PET-MAD-S 1.6 (machine-learned potential) predicts that SnPbSSe [P3m1] (1 + 1 superlattice) has an elastic modulus C44 of 18.53 GPa and a maximum zone-centre vibrational frequency of the computational cell of 201.3 cm-1. PBE+D3(BJ) gives Mo1 S1 Se1 Te2 V1 [P3m1] ((2+2) SL) a crystallographic density D_x of 6.800 g/cc, a mean distance to the closest neighbouring atom of 2.527 angstrom, a cell parameter a of 3.363 angstrom, a c lattice constant of 25.58 angstrom, an average distance from Mo to its 6 nearest neighbors of 2.596 angstrom and an average distance from V to its 6 nearest neighbors of 2.547 angstrom. DFT-r2SCAN gives a free-standing 2D crystal of Se2 Ti1 a DOS near E_F (about ±0.2 eV) of 0.273 states/eV per atom. LDA+SOC gives a free-standing 2D crystal of Sb1 Sc1 Se2 Te1 (remark: doubtful) a VBM depth below vacuum of 4.6 eV. DFT-PBEsol gives siderite (FeCO3) [R-3c] a ΔH_f of -1.2 eV per atom. Experimentally, it has a formation enthalpy of -740.6 kJ/mol (298 K). DFT (LDA) predicts that Co1 Cu2 Ni2 Rh1 [Pmm2] ((2+2) SL) has a DOS near E_F (about ±0.4 eV) of 1.292 states/eV per atom, a near-E_F spin polarization of -42.56 % and a largest local magnetic moment (spin contribution) of 1.643 μ_B. DFT-PBEsol predicts that ordered PbHf0.5Zr0.5O3 [P4mm] ((2+2) SL) has a CBM effective mass of 0.32 m_e. rSCAN gives Be2Fe2CoNiSi2 [P-4m2] (1 + 1 superlattice) a DOS near E_F (about ±0.4 eV) of 0.261 states/eV per atom.